Computed values

| Formula | System | Functional | Principal ¹³C hyperfine value (smallest in size) [MHz] | Principal ¹³C hyperfine value (middle in size) [MHz] | Principal ¹³C hyperfine value (largest in size) [MHz] | Core-polarization part of the isotropic ¹³C hyperfine coupling [MHz] |
|---|---|---|---|---|---|---|
| 4H-silicon carbide | substitutional oxygen impurity at the carbon site (O_C), 4H polytype, charge +1, spin 1/2, on the hexagonal site of C, about Cs symmetry, nucleus: C with 4 Si at 1.88 to 1.89 Å, 4.59 Å from the atom with the most spin | HSE06 | 15.3 | 15.4 | 20.2 | -1.36 |